First-principles data

r2SCAN predicts that zirconium-site gadolinium in AlB2-type ZrB₂ (1 in 8) has a substitutional energy of 1.85 eV.
PBEsol gives boron-site nitrogen in primitive tetragonal YRh₄B₄ (1 in 16) a substitutional energy of 1.50 eV.
PBEsol gives oxygen-site fluorine in Ca6 Ge2 O1 (#14) (1 in 4) a substitutional energy of 1.03 eV.
SCAN predicts that silicon-site arsenic (site 1 of 2) in keatite (SiO₂) (1 in 12) (remark: doubtful: it includes the strain energy of another functional's geometry) has a substitutional energy of 6.94 eV.
r2SCAN predicts that yttrium-site zirconium in Au1 In8 Y2 (#65) (1 in 6) (remark: doubtful) has a substitutional energy of 1.28 eV.
r2SCAN predicts that iron-site manganese in Fe3 Te8 (#148) (1 in 9) has a substitutional energy of -0.94 eV.
r2SCAN predicts that indium-site molybdenum (site 2 of 2) in epsilon-InSe (#187) (1 in 16) (remark: doubtful: it includes the strain energy of another functional's geometry) has a substitutional energy of 2.76 eV.
r2SCAN+SOC gives gallium-site cadmium in Ga4 Ge1 Sb2 Te1 (#121) (1 in 16) (remark: doubtful: it includes the strain energy of another functional's geometry) a substitutional energy of 0.64 eV.
r2SCAN+D3(BJ)-ATM predicts that magnesium-site rhodium in rock-salt MgO (1 in 27) has a substitutional energy of 6.01 eV.
AM05 gives yttrium-site zirconium in La1 Os4 Y1 (#216) (1 in 4) (remark: doubtful: it includes the strain energy of another functional's geometry) a substitutional energy of 0.00 eV.
r2SCAN gives calcium-site ruthenium in scheelite-type CaWO₄ (1 in 8) a substitutional energy of 8.37 eV.
SevenNet-0 (machine-learned potential) predicts that carbon-site phosphorus (site 3 of 3) in C5 Hf4 Nb1 (#166) (1 in 20) has a substitutional energy of 0.22 eV.
mBEEF gives magnesium-site calcium in Bi1 In9 Mg2 (#123) (1 in 4) (remark: doubtful: it includes the strain energy of another functional's geometry) a substitutional energy of -1.20 eV.
PBEsol predicts that zinc-site indium in Pd4 Sc2 Y1 Zn1 (#166) (1 in 4) has a substitutional energy of -0.19 eV.
MACE-MPA-0 (machine-learned potential) predicts that Si substituting for Bi in KLi6BiO6 (R-3m) (1 in 4) has a substitutional energy of -2.62 eV.
r2SCAN+rVV10 predicts that iridium-site nickel in Al2 Ir1 La1 (#160) (1 in 16) has a substitutional energy of 1.19 eV.
MACE-MPA-0 (machine-learned potential) gives tin-site nickel in L12 Pt₃Sn (1 in 8) a substitutional energy of 1.70 eV.
r2SCAN+SOC gives scandium-site yttrium in In5 Rh1 Sc1 (#123) (1 in 4) a substitutional energy of -0.53 eV.
HSE06 predicts that cobalt-site nickel in Co1 Y2 Zn1 (#225) (1 in 8) has a substitutional energy of -1.08 eV.
PBEsol gives antimony-site arsenic in Pd6 Sb2 Si1 (#157) (1 in 12) a substitutional energy of 0.14 eV.
SG4 gives In substituting for Bi in Sr5Ga5Bi (P-6m2) (1 in 4) (remark: doubtful: it includes the strain energy of another functional's geometry) a substitutional energy of 1.08 eV.
PET-MAD-S 1.6 (machine-learned potential) gives gallium-site silicon (site 2 of 2) in ordered Ga₀.₆Al₀.₄As (#119) (1 in 9) a substitutional energy of 0.82 eV.
r2SCAN gives cobalt-site copper in Co1 Pt7 (#225) (1 in 4) (remark: doubtful) a substitutional energy of -0.07 eV.
r2SCAN predicts that nitrogen-site sulfur in Al4 As2 N1 P1 (#25) (1 in 4) (remark: doubtful) has a substitutional energy of -0.45 eV.